DFT results

Compound; Theory; r(Al···Cl) of the scissile bond in the transition structure [Å]; Magnitude of the imaginary frequency at the transition state in the rigid-slab approximation [cm⁻¹]; Bader charge on the adsorbate in the transition state (net) [e]; Zero-point energy correction to the forward activation energy [eV]
dissociation of adsorbed AlH2Cl into AlH2* and Cl* on Al-terminated RuAl(100); rev-vdW-DF2; 3.35; 44; -1.70; -0.04